1. Cu₂ScSi in Cmcm, No. 63: DFT (LDA) average DOS within approximately ±0.2 eV of the Fermi level 0.432 states/eV per atom
2. NiPt₂Co(110) in Pmm2, No. 25, 6.5-Å-thick slab: r2SCAN+rVV10 average DOS within approximately ±0.2 eV of the Fermi level 0.824 states/eV per atom, maximum local spin moment 2.212 Bohr magnetons
3. Ga₄CuNi₂Y(11-20) in R-3m, No. 166, 10.1-Å-thick slab: vdW-DF2 average DOS within approximately ±0.2 eV of the Fermi level 0.467 states/eV per atom
4. ZnPtRhTi(100) in I-4m2, No. 119, 8.0-Å-thick slab: AM05 average DOS within approximately ±0.2 eV of the Fermi level 0.758 states/eV per atom
5. Y6MnAs2 in P-62m, (10-10) surface, 6.7 Å film: DFT-r2SCAN average DOS within approximately ±0.2 eV of the Fermi level 0.712 states/eV per atom, maximum local spin moment 3.935 Bohr magnetons
6. CuAgSr in I-4m2, No. 119: HISS average DOS within approximately ±0.2 eV of the Fermi level 0.348 states/eV per atom
7. GdZnSn2 in P4/nmm: DFT-r2SCAN average DOS within approximately ±0.2 eV of the Fermi level 0.380 states/eV per atom, spin polarization near E_F -10.82 %, maximum local spin moment 6.838 Bohr magnetons
8. MoVTaC₂ in R3m, No. 160: HISS+SOC average DOS within approximately ±0.2 eV of the Fermi level 0.494 states/eV per atom